Compound  Space group  Theory  Remark  MgLa2–MgCd2 mixing energy (I4/mmm endmembers as reference) [meV atom⁻¹]
Mg2LaCd3  #38  r²SCAN  doubtful: the cell and its end members may not have kept one structure  -116.3